r2SCAN+rVV10 gives Zr$_{5}$Te$_{6}$(10$\bar{1}$0) [P$\bar{3}$m1] grown on YCuO$_{2}$(10$\bar{1}$0) [P6$_{3}$/mmc] (remark: this method failed a lab check: work of separation) a work of separation W$_{sep}$ of 1.25 J/m^2.